Computed values

r²SCAN gives a Zn atom (bonded to 3 O; to 4 O without the defect; 2.54 Å from the defect) at interstitial H (charge -1; as a hydroxyl; nearest metals Ga at 2.4 Å, In at 2.5 Å, Zn at 2.5 Å, In at 2.8 Å and In at 2.8 Å) in amorphous phase of InGaZnO₄ (270 K/ps quench) (remark: not checked against measurements; a learned potential made the glass; metals trap two of the electrons, and in HSE06 such forms are almost never as stable as charge +1; includes a lasting rearrangement of the glass; without the cell's charged background, about 0.2 eV higher per unit of positive charge; with the core hole its sign may differ) a Zn 1s BE shift (initial state only) vs. mean Zn BE of the defect-free film of 0.66 eV and a change in the atom's initial-state Zn 1s binding energy on introducing the defect of 0.63 eV.